## hafnium zirconium tantalum selenide (HfZr₂TaSe₈) in C2/m, No. 12, Cl atom occupying a Se lattice site (Cl(Se)) (site 4 of 4), substituted fraction x = 1/16
rev-vdW-DF2 results
remark: doubtful: it includes the strain energy of another functional's geometry
substitution energy E_sub: -0.82 eV